Calculated properties

Task: estimate the r²SCAN+rVV10 result for Zn3TeSe2(010) in Cc, monoclinic (ZnTeSe-terminated, with Zn beneath).
Answer: isotropic surface stress f (tensile positive) 0.5 N/m

Task: estimate the r2SCAN result for the (0001) surface of NiGe in P63/mmc (ending in half a plane of Ge over Ni).
Answer: isotropic surface stress f (tensile positive) 3.1 N/m

Q: What does r2SCAN give for zinc blende cobalt mononitride(110) (terminated by a half layer of CoN, with CoN beneath)?
A: The isotropic surface stress f (tensile positive) is 2.0 N/m.

Q: What does r2SCAN give for lithium yttrium tungstate(011) in P2/c, monoclinic (O-terminated, with a half layer of Li2O2 and W beneath)?
A: The isotropic surface stress f (tensile positive) is 1.3 N/m.

Q: What does r2SCAN give for the (100) surface of FeB-type YPt in Pnma (ending in Y over Pt)?
A: The isotropic surface stress f (tensile positive) is 1.5 N/m.

Task: estimate the r2SCAN result for tetragonal Heusler FeRh2Sb(001) (terminated by a half layer of FeSb, with 2 Rh beneath).
Answer: isotropic surface stress f (tensile positive) -0.6 N/m

Task: estimate the r2SCAN result for FeZr3(001) in C2/m, monoclinic (Zr-terminated, with Zr and Fe beneath).
Answer: isotropic surface stress f (tensile positive) 0.9 N/m

Task: estimate the r2SCAN result for the (001) surface of La2W2Si2C in C2/m (ending in LaSi over W).
Answer: isotropic surface stress f (tensile positive) 1.7 N/m

Q: What does r2SCAN give for Al9NiCa(10-10) in P63/mmc, hexagonal (terminated by a half layer of Ca, with Al beneath)?
A: The isotropic surface stress f (tensile positive) is 0.3 N/m.

Task: estimate the r2SCAN result for VSrN2(001) in P21/c, monoclinic (Sr-terminated, with N beneath).
Answer: isotropic surface stress f (tensile positive) -0.1 N/m

Task: estimate the r2SCAN result for NiAs-type aluminum arsenide(10-10) in P63/mmc, hexagonal (terminated by a half layer of Al, with As beneath).
Answer: isotropic surface stress f (tensile positive) -1.7 N/m

Task: estimate the r2SCAN result for Al4AuScGe2(0001) in R-3m, rhombohedral (terminated by a half layer of Sc, with Ge beneath).
Answer: isotropic surface stress f (tensile positive) -0.2 N/m

Task: estimate the r2SCAN result for Ta2Mn3S8(100) in Pbam, orthorhombic (S-terminated, with Mn, S, S, Ta and S beneath).
Answer: isotropic surface stress f (tensile positive) 0.0 N/m

Q: What does r2SCAN give for W5V2(31-1) in C2/m, monoclinic (W5V2-terminated, with W5V2 beneath)?
A: The isotropic surface stress f (tensile positive) is 4.5 N/m.

Q: What does r2SCAN give for Rh2BaGe2(103) in I4/mmm, tetragonal (Rh-terminated, with Ge beneath)?
A: The isotropic surface stress f (tensile positive) is 0.0 N/m.

Task: estimate the r2SCAN result for CsCl-type FeTi(110) (FeTi-terminated, with FeTi beneath).
Answer: isotropic surface stress f (tensile positive) 2.9 N/m

Task: estimate the r2SCAN result for the (010) surface of Y3Ir in Pnma (ending in Y over YIr).
Answer: isotropic surface stress f (tensile positive) 0.9 N/m

Q: What does r2SCAN give for CuAg2F4(201) in Cmmm, orthorhombic (F-terminated, with Ag2CuF2 beneath)?
A: The isotropic surface stress f (tensile positive) is 1.1 N/m.

Task: estimate the r2SCAN result for GaHf2(100) in I4/mcm, tetragonal (Hf-terminated, with Ga beneath).
Answer: isotropic surface stress f (tensile positive) -0.6 N/m

Q: What does r2SCAN give for Sn3Eu5H(101) in I4/mcm, tetragonal (terminated by a half layer of Eu, with a half layer of SnH, a half layer of Eu, Sn and Eu beneath)?
A: The isotropic surface stress f (tensile positive) is 0.1 N/m.

Task: estimate the r2SCAN result for Rh3SmC(110) in Pm-3m, cubic (terminated by a half layer of Rh, with SmRhC beneath).
Answer: isotropic surface stress f (tensile positive) 2.2 N/m

Task: estimate the r2SCAN result for the (31-1) surface of Ni2VSn in C2/m (ending in Ni2VSn over Ni2VSn).
Answer: isotropic surface stress f (tensile positive) 2.8 N/m

Q: What does r2SCAN give for the (110) surface of V5CrSi2 in P-4m2 (ending in half a plane of Si over 2 V)?
A: The isotropic surface stress f (tensile positive) is 1.8 N/m.

Task: estimate the r²SCAN+rVV10 result for Pt2CuF12(016) in P-1, triclinic (terminated by 2 F (out of Pt2CuF12), with PtF4 (out of Pt2CuF12), CuPtF8 (out of Pt2CuF12), CuPt2F10 (out of Pt2CuF12) and Pt2CuF12 beneath) (remark: The work function lies outside the usual range, so it may be wrong).
Answer: isotropic surface stress f (tensile positive) 0.0 N/m

Task: estimate the r2SCAN result for Sr2BaO3(103) in Immm, orthorhombic (Sr2BaO3-terminated, with Sr2BaO3 beneath).
Answer: isotropic surface stress f (tensile positive) 1.7 N/m

Q: What does r2SCAN give for AlB2-type zirconium diboride(10-10) (terminated by a half layer of Zr, with B beneath)?
A: The isotropic surface stress f (tensile positive) is 1.9 N/m.

Task: estimate the r2SCAN result for Mn4AgO8(100) in I4/m, tetragonal (terminated by a half layer of Ag, with O beneath).
Answer: isotropic surface stress f (tensile positive) 1.0 N/m

Q: What does r2SCAN give for η2-AlCu(010) (AlCu-terminated, with AlCu beneath)?
A: The isotropic surface stress f (tensile positive) is 2.7 N/m.

Q: What does r2SCAN give for Sn3Ti2(010) in Cmce, orthorhombic (Sn-terminated, with Ti, Sn, Ti, Sn and Sn beneath)?
A: The isotropic surface stress f (tensile positive) is 1.8 N/m.

Q: What does r2SCAN give for Pd6CrMg(112) in P4/mmm, tetragonal (Pd6CrMg-terminated, with Pd6CrMg beneath)?
A: The isotropic surface stress f (tensile positive) is 1.7 N/m.

Task: estimate the r2SCAN result for Cr4Zr4Si7(110) in I4/mmm, tetragonal (terminated by 0.5 Si (out of 3 Si), with a half layer of Cr, 2.5 Si (out of 3 Si) and 2 Si beneath).
Answer: isotropic surface stress f (tensile positive) 0.9 N/m

Task: estimate the r²SCAN+rVV10 result for GaLaSrS4(001) in P21/m, monoclinic (Sr-terminated, with S beneath).
Answer: isotropic surface stress f (tensile positive) 0.1 N/m